Calculated properties

At the r2SCAN meta-GGA level, Os_Ga in wurtzite gallium nitride (P6_3mc) (charge +1) (remark: such values missed their lab check) shows an initial-state N 1s binding-energy shift from the perfect crystal (one atom 2.0 Å from the defect's centre, the lower in value of 2 sorts there) of 1.06 eV, an initial-state N 1s binding-energy shift from the perfect crystal (mean over 3 atoms 2.0 Å from the defect's centre, the higher in value of 2 sorts there) of 1.18 eV and an initial-state N 1s binding-energy shift from the perfect crystal (one atom 3.1 Å from the defect's centre) of 0.56 eV.